Formula; Symmetry; System; Theory; Remark; Result
Cu_Si substitutional defect at the coincidence interface formed by the Si-terminated (111) surfaces of CoSi2 and zinc-blende SiC; -; area per solute 1.10 nm², supercell with 9:13 surface cells, rotation angle 13.9°, in-plane strains in SiC of 1.5% and 1.5%; DFT-r2SCAN; "this method missed its lab check; an idealized interface, with no sites tried inside the SiC"; "Rice-Wang change in the work of separation per solute atom (negative if embrittling) (solute on the CoSi2 fracture surface) 0.14 eV; change in the work of separation per area (solute on the CoSi2 fracture surface) 0.02 J/m²"
zinc-blende AlAs; F-43m; chromium dopant on an aluminum site, net charge: -1, number of unpaired electrons: 4; DFT-PBEsol; "from a small supercell, whose images affect the defect strongly; sensitive to a small gap between the defect's levels"; "on-site force constant of Cr (softest direction) 7.1 eV/Å²; on-site force constant of Cr (intermediate direction) 9.4 eV/Å²; on-site force constant of Cr (stiffest direction) 9.6 eV/Å²"
wurtzite GaN; P63mc; Sc on Ga's site next to interstitial N, charge +2, spin 1/2, about Cs symmetry, nucleus: Ga with 4 N at 1.92 to 1.97 Å, 4.68 Å from the atom with the most spin, mean of 2 alike; DD-PBE0 on HSE06 geometries; the isotropic part lacks core polarization; "isotropic ⁶⁹Ga hyperfine coupling a 4.18 MHz; axial ⁶⁹Ga hyperfine coupling b (A∥ = a + 2b) 0.82 MHz"
SnS-type Janus monolayer PbGeTe2 having Ge–Te atoms on the top face and Pb–Te atoms on the bottom face; -; energy-minimized from a polar starting model; r2SCAN+rVV10; "not checked against measurements; another form is lower than the polar one"; "lattice constant along the armchair axis 4.683 Å; lattice constant along the zigzag axis 4.377 Å; thickness between its outer atomic planes 3.00 Å; polar displacement of the metals along the armchair axis 0.332 Å; in-plane 2D polarization 277 pC/m; electrostatic potential step (vacuum above minus below) -0.708 V"
gaseous RhHCl2; -; name: dichlorohydridorhodium; binary-encounter-Bethe (BEB) theory on G0W0 levels//ωB97X-D3(BJ); "not checked against measurements; a ground state's spin is unsure"; "total electron-impact ionization cross section at 12 eV 0.296 Å²; total electron-impact ionization cross section at 15 eV 2.01 Å²; total electron-impact ionization cross section at 20 eV 5.13 Å²; total electron-impact ionization cross section at 30 eV 9.10 Å²; total electron-impact ionization cross section at 50 eV 12.2 Å²; total electron-impact ionization cross section at 70 eV 12.8 Å²"
O_i in the interfacial region of Al2O3 on Si(001); -; 0.5 Å into the amorphous Al2O3 from interface 2, the lower (001) face of Si against Al2O3, bonded to 2 Si at charge 0, bonded to 3 Al at charge -2; DFT-r2SCAN; "one site in one model; includes a wider rearrangement of the stack; the defect moves or rebonds away from this site; not converged with the cell's size; its depth differs with its charge; the same calculation in HSE06 missed its lab check"; transition level above valence band of Si (0/-2) 0.31 eV
rhombohedral YOF; R-3m; interstitial Pd; DFT-HSE06; "a lower state may be missing; this method missed its lab check on levels"; emission width at 300 K (electron capture at charge +1) 0.68 eV
monoclinic ZrO2; P21/c; Pd on Zr's site, charge -3, spin 1/2, about C1 symmetry, nucleus: O with 3 Zr at 2.12 to 2.17 Å and 1 Pd at 2.26 Å, 2.26 Å from the atom with the most spin; DD-PBE0 on HSE06 geometries; -; "isotropic ¹⁷O hyperfine coupling a -53.0 MHz; axial ¹⁷O hyperfine coupling b (A∥ = a + 2b) -12.2 MHz; net spin on the atom (in its Voronoi cell) 0.072 electrons"